- Mn3Cr2Ti(PO4)6 (P1): r2SCAN+U spacing between the uppermost valence band and the next one of like spin 0.06 eV, magnitude of the VBM offset between spin channels 1.58 eV
- FrVMo2O8 (P-3m1): r2SCAN+U spacing between the uppermost valence band and the next one of like spin 0.06 eV
- NpK3F6 (P21/c): r2SCAN spacing between the uppermost valence band and the next one of like spin 0.00 eV
- CaGeIrO6 (P-31c): r2SCAN spacing between the uppermost valence band and the next one of like spin 0.00 eV
- CsTlCoCl4 (P21/m): r2SCAN+U+rVV10 spacing between the uppermost valence band and the next one of like spin 0.11 eV
- MnBaPF (P4/nmm): r2SCAN spacing between the uppermost valence band and the next one of like spin 0.00 eV
- CrRbP2Se7 (C2): r2SCAN+rVV10 spacing between the uppermost valence band and the next one of like spin 0.04 eV
- ScCeNa2Cl8 (P2/m): r2SCAN+U spacing between the uppermost valence band and the next one of like spin 1.65 eV, magnitude of the VBM offset between spin channels 1.65 eV
- RuAg2SrCl8 (P-1): r2SCAN+rVV10 spacing between the uppermost valence band and the next one of like spin 0.00 eV
- Rb2NiRhF6 (I4/mmm): r2SCAN+U spacing between the uppermost valence band and the next one of like spin 0.36 eV
- Sr3Ce2PuAs6 (C2/m): r2SCAN+rVV10 spacing between the uppermost valence band and the next one of like spin 0.08 eV
- CrBiCa2O6 (P21/m): r2SCAN+U spacing between the uppermost valence band and the next one of like spin 0.01 eV
- PuCe3Cs4Se8 (R-3m): r2SCAN+rVV10 spacing between the uppermost valence band and the next one of like spin 0.00 eV, magnitude of the VBM offset between spin channels 0.03 eV
- Gd6MoO12 (R-3): r2SCAN spacing between the uppermost valence band and the next one of like spin 0.00 eV
- CeLa3Rb4S8 (R-3m): r2SCAN+rVV10 spacing between the uppermost valence band and the next one of like spin 2.01 eV, magnitude of the VBM offset between spin channels 2.00 eV
- UCs3Se4 (P2/c): r2SCAN+rVV10 spacing between the uppermost valence band and the next one of like spin 0.00 eV